Calculated properties

NiYb (Pnma), (010) surface, 5.8 Å film by HISS+SOC (remark: doubtful: it includes the strain energy of another functional's geometry) → surface energy 0.99 J/m2
hafnium platinum indium antimonide Hf<sub>2</sub>Pt<sub>2</sub>InSb (I-42d), (110) slab, 6.7 Å slab by HSE06 (remark: doubtful: it includes the strain energy of another functional's geometry) → surface energy 1.92 J/m2